Calculated properties

At the r²SCAN+D3(BJ)-ATM level, a Ge-on-N substitution (Ge_N) (site 1 of 2) in silver(I) tricyanomethanide (#46) (1 in 12) shows a ΔE_sub of 2.95 eV.

At the r²SCAN+rVV10+SOC level, a Bi-on-Sb substitution (Bi_Sb) (site 2 of 2) in In4 Sb3 Se1 (#121) (1 in 12) (remark: doubtful: it includes the strain energy of another functional's geometry) shows a ΔE_sub of 0.35 eV.

According to hybrid DFT (HSE06), Ag substituting for Hg in YHg3 (P63/mmc) (1 in 18) has a ΔE_sub of 0.20 eV.

At the DFT (PBEsol) level, a Li-on-Ag substitution (Li_Ag) in Ag1 Pt2 Sc1 (#139) (1 in 8) shows a ΔE_sub of -0.57 eV.

At the DFT (r2SCAN) level, a Se-on-As substitution (Se_As) (next to 2 Al and 2 Ga) in ordered Ga0.75Al0.25As (#115) (1 in 16) (remark: doubtful) shows a ΔE_sub of 0.60 eV.

At the vdW-DF2 level, an In-on-Si substitution (In_Si) (9-fold site) in Rh3 Sc1 Si7 (#167) (1 in 28) (remark: doubtful: it includes the strain energy of another functional's geometry) shows a ΔE_sub of 0.80 eV.

According to DFT (PBEsol), a Bi-on-Si substitution (Bi_Si) in modified spinel dimagnesium silicate (1 in 4) has a ΔE_sub of 7.04 eV.

According to hybrid DFT (HSE06), La substituting for Sr in Ba2SrIn (P4/mmm) (1 in 8) has a ΔE_sub of 1.14 eV.

According to r²SCAN+rVV10+SOC, S substituting for As in La2PdZnAs2O2 (P-4m2) (1 in 8) has a ΔE_sub of -1.21 eV.

According to DFT (r2SCAN), a Bi-on-Ga substitution (Bi_Ga) in D03 Fe3Ga (1 in 8) has a ΔE_sub of 2.51 eV.

At the rVV10 level, a Cl-on-Se substitution (Cl_Se) (site 4 of 6) in ordered Hf0.25Zr0.75Se1.5Te0.5 (#8) (1 in 24) shows a ΔE_sub of -0.66 eV.

At the PET-MAD-S 1.6 (machine-learned potential) level, Te substituting for Cu in LaCuO3 (R-3c) (1 in 8) shows a ΔE_sub of -1.77 eV.

At the PET-OMat-S (machine-learned potential) level, a Sb-on-Mg substitution (Sb_Mg) in Cu1 La1 Mg1 P2 (#156) (1 in 6) shows a ΔE_sub of 2.62 eV.

At the r²SCAN-L level, a Sb-on-W substitution (Sb_W) in N3 Ta2 W1 (#143) (1 in 6) (remark: doubtful: it includes the strain energy of another functional's geometry) shows a ΔE_sub of 2.99 eV.

According to hybrid DFT (HSE06), Br substituting for Cl in Cu2Te2O5Cl2 (P-4) (1 in 8) (remark: not the ground state) has a ΔE_sub of 0.33 eV.

At the r²SCAN+D3(BJ) level, a Te-on-Se substitution (Te_Se) (site 3 of 4) in silicon(IV) selenide (#14) (1 in 32) shows a ΔE_sub of 0.72 eV.